Calculations on trigonal Ga4Se5Zn [P-3m1] with HSE06+D3 yield a static dielectric constant of 9.
With DFT (r2SCAN), we obtain for orthorhombic O4SeZr [Pnma] a static dielectric constant of 13.
Calculations on triclinic AsCdIn3Se4 [P1] with r2SCAN+rVV10 yield a static dielectric constant of 11.
Calculations on rhombohedral GeO6PbTi2 [R3] with DFT (r2SCAN) yield a static dielectric constant of 28.
With r2SCANh, we obtain for Ba3Ti3O6(BO3)2 [P31m] a static dielectric constant of 26.
Calculations on orthorhombic O7Te2W [Pmn2_1] with r2SCAN+D4 yield a static dielectric constant of 17.
With r2SCAN+U, with HSE06's ε∞, we obtain for MnVO4 [C2/m] a static dielectric constant of 16.
With r2SCAN+U, we obtain for rhombohedral O7TiV2 [R-3] a static dielectric constant of 38.
With r2SCANh, we obtain for In2Al3As5 [I-4m2] a static dielectric constant of 11.
Calculations on tetragonal Hg2P4SiSn [I-4] with r2SCANh yield a static dielectric constant of 16.
With hybrid DFT (HSE06), we obtain for monoclinic BaF5NW [Cm] a static dielectric constant of 11.
With r2SCAN+U, with HSE06's ε∞, we obtain for monoclinic AlH2MoO4 [P2_1] a static dielectric constant of 10.